Within r2SCAN+rVV10, the ligand transfer O* + Hacnac → O-H* + acnac* (acnac = 4-iminopent-2-en-2-olate), which hands acnac to a top Hf atom (originally bonded to 6 O) on bare monoclinic HfO2(-111) (1.31 nm² cell) is found to have a Bader charge of the reacting Hf atom at the transition state of 2.75 e, a Bader charge of the reacting H atom at the transition state of 0.58 e and a Bader charge of the reacting N atom at the transition state of -1.31 e.